GaRhCoV (space group #216) was studied in r2SCAN, where its bulk modulus K equals 213 GPa.